Q: What does HSE06, with a whole hole give for berlinite (AlPO4) (space group P3121) (element: O, hole: whole)?
A: The first inflection of the O K edge in HSE06 is 537.0 eV, the first peak of the O K edge in HSE06 is 537.6 eV, the cross-section at the first peak of the O K edge in HSE06 is 2.088 Mb and the tallest peak of the O K edge in HSE06 is 537.6 eV.